compound; symmetry; method; result
Ga3Ca3SbSi2O14; #150; r²SCAN; "second-order elastic constant C11 162 GPa; second-order elastic constant C12 85.0 GPa; second-order elastic constant C13 83.1 GPa; second-order elastic constant C33 234 GPa; second-order elastic constant C44 33.9 GPa; second-order elastic constant C14 1.0 GPa"
matteuccite (NaHSO4·H2O); -; r²SCAN; "second-order elastic constant C44 15.2 GPa; second-order elastic constant C55 14.8 GPa; second-order elastic constant C66 12.8 GPa; second-order elastic constant C15 8.2 GPa; second-order elastic constant C25 -5.0 GPa; second-order elastic constant C35 -6.5 GPa"
Cu(C4H4N2)(SCN); #4; r2SCAN+rVV10 and r2SCAN; "second-order elastic constant C44 10.3 GPa; second-order elastic constant C55 7.5 GPa; second-order elastic constant C66 5.5 GPa; second-order elastic constant C15 -1.5 GPa; second-order elastic constant C25 0.8 GPa; second-order elastic constant C35 -8.1 GPa"
Ca3Ga3NbSi2O14; P321; r²SCAN; "second-order elastic constant C11 159 GPa; second-order elastic constant C12 76.8 GPa; second-order elastic constant C13 79.6 GPa; second-order elastic constant C33 228 GPa; second-order elastic constant C44 31.1 GPa; second-order elastic constant C14 0.1 GPa"
NH4VO(PO4)·H2O; #4; r2SCAN+U+rVV10 and HSE06; second-order elastic constant C46 2.5 GPa
MgSrSi2P4; #82; r²SCAN; second-order elastic constant C16 -1.4 GPa
Mn2PO4Cl; #33; r2SCAN+U and HSE06; "second-order elastic constant C44 31.6 GPa; second-order elastic constant C55 27.8 GPa; second-order elastic constant C66 22.8 GPa"
Cu2MgSiS4; I-42m; r²SCAN; "second-order elastic constant C11 113 GPa; second-order elastic constant C12 72.5 GPa; second-order elastic constant C13 66.3 GPa; second-order elastic constant C33 101 GPa; second-order elastic constant C44 44.1 GPa; second-order elastic constant C66 43.3 GPa"